DFT results

## delafossite CuYO2 [R-3m, no. 166], (0001)-plane biaxial strain: +1.6%
PBEsol results
strain normal to the (0001) plane: -1.039 %

## monoclinic GaIn3Y4Se2 [Pm, no. 6], +2.4% [010] uniaxial strain
PET-OMat-S (machine-learned potential) results
lowest optical phonon at the zone centre (negative if imaginary): 58.76 cm⁻¹